Simulation summary

With HISS + transition-state theory with a kT/h prefactor, we obtain for a C dangling-bond centre (C adatom over second-layer C, three Si neighbours) near the nitrided-SiO2 interface of polar-face 4H-SiC (0.5 Å into the amorphous SiO2 from interface 1, the Si face, (0001), of 4H-SiC against nitrided SiO2, total charge -1, reaction: C-H + H in a bond of the channel → bare C + H2) (remark: one path at one site in one model; the bonds that change differ from those named; a lower spin state wasn't relaxed; the same calculation in HSE06 missed its lab check) a base-10 logarithm of the zero-point-corrected forward rate in s⁻¹ at 125 °C of -44.0, a base-10 logarithm of the zero-point-corrected forward rate in s⁻¹ at 400 °C of -20.5, a base-10 logarithm of the reverse rate constant (s⁻¹) including zero-point energy at 125 °C of 2.9 and a base-10 logarithm of the reverse rate constant (s⁻¹) including zero-point energy at 400 °C of 7.2.

Calculations on a regular Si-Si bond near the SiO2/strained-Si0.75Ge0.25(001) interface (lattice-matched in plane to Si) (1.5 Å into the Si0.75Ge0.25 from interface 1, total charge 0, reaction: Si-Si + H2O → Si-OH + H-Si) with r2SCAN+rVV10 + transition-state theory with a kT/h prefactor (remark: one path at one site in one model; a route with other bond changes is lower; HSE06 and r2SCAN have different tops; not checked against measurements) yield a base-10 logarithm of the zero-point-corrected forward rate in s⁻¹ at 125 °C of -26.1, a base-10 logarithm of the zero-point-corrected forward rate in s⁻¹ at 400 °C of -10.0, a base-10 logarithm of the reverse rate constant (s⁻¹) including zero-point energy at 125 °C of -27.8 and a base-10 logarithm of the reverse rate constant (s⁻¹) including zero-point energy at 400 °C of -11.0.

Calculations on a Si dangling bond (backed by three Si) near the interface of SiO2 on Si(001) (0.7 Å into the Si from interface 2, total charge 0, reaction: Si-H + H2O → Si-OH + H2) with HSE06 + transition-state theory with a kT/h prefactor (remark: one path at one site in one model; not checked against measurements) yield a base-10 logarithm of the zero-point-corrected forward rate in s⁻¹ at 125 °C of -6.5, a base-10 logarithm of the zero-point-corrected forward rate in s⁻¹ at 400 °C of 1.6, a base-10 logarithm of the reverse rate constant (s⁻¹) including zero-point energy at 125 °C of -10.3 and a base-10 logarithm of the reverse rate constant (s⁻¹) including zero-point energy at 400 °C of -0.6.